First-principles data

A Ga atom (bonded to 4 O; 3.21 Å from the defect) at an O vacancy holding one H (charge +1; as H on metal; the missing O was bonded to 2 In and 1 Ga; nearest metals Ga at 1.7 Å, In at 2.0 Å, In at 2.4 Å, Ga at 3.3 Å and Zn at 3.8 Å) in low-density a-InGaZnO4 model with ρ = 4.75 g·cm⁻³ was studied in LAK on r2SCAN geometries (remark: such values missed their lab check; a learned potential made the glass), where its C_Q(⁷¹Ga) equals 12.1 MHz.